a single interstitial Ir atom in a-HfO₂ (q = 0, mean over supercells) was studied in r2SCAN meta-GGA (remark: a learned potential made the glass), where its initial-state strain energy of the glass matrix for migration equals 0.98 eV.